[r²SCAN] SnGe4Si [Imm2], under 4.5 GPa (remark: without LO-TO splitting): highest-frequency Γ mode without LO–TO splitting = 399 cm-1
[GGA-PBEsol] Ba2ScZrO6 [Fm-3m] (remark: without LO-TO splitting): highest-frequency Γ mode without LO–TO splitting = 743 cm-1